compound  space group  functional  result
wurtzite beryllium monoxide  P6$_3$mc, No. 186  DFT (r2SCAN)  average vibrational frequency of the beryllium atoms 692 1/cm; average vibrational frequency of the oxygen atoms 569 1/cm
Ca$_5$Ge$_3$O$_{11}$  P$\bar{1}$, No. 2  DFT (r2SCAN)  average vibrational frequency of the calcium atoms 218 1/cm; average vibrational frequency of the germanium atoms 296 1/cm; average vibrational frequency of the oxygen atoms 434 1/cm
Sr$_3$Ca$_3$TiS$_8$  R$\bar{3}$m, No. 166  r²SCAN+rVV10  average vibrational frequency of the strontium atoms 127 1/cm; average vibrational frequency of the calcium atoms 184 1/cm; average vibrational frequency of the titanium atoms 185 1/cm; average vibrational frequency of the sulfur atoms 221 1/cm
Ru2PrP2  I4/mmm  DFT (r2SCAN)  average vibrational frequency of the praseodymium atoms 95 1/cm; average vibrational frequency of the ruthenium atoms 189 1/cm; average vibrational frequency of the phosphorus atoms 313 1/cm
Fe3Co  Cmmm  DFT (r2SCAN)  average vibrational frequency of the iron atoms 234 1/cm; average vibrational frequency of the cobalt atoms 230 1/cm
chromium antimony trisulfide (CrSbS$_3$)  Pnma, No. 62  r²SCAN+rVV10  average vibrational frequency of the chromium atoms 232 1/cm; average vibrational frequency of the antimony atoms 107 1/cm; average vibrational frequency of the sulfur atoms 254 1/cm
In$_4$As$_3$P  Pmm2, No. 25  r²SCAN+rVV10  average vibrational frequency of the indium atoms 121 1/cm; average vibrational frequency of the arsenic atoms 175 1/cm; average vibrational frequency of the phosphorus atoms 284 1/cm
antiperovskite Ti$_3$InN  -  DFT (r2SCAN)  average vibrational frequency of the titanium atoms 220 1/cm; average vibrational frequency of the indium atoms 137 1/cm; average vibrational frequency of the nitrogen atoms 496 1/cm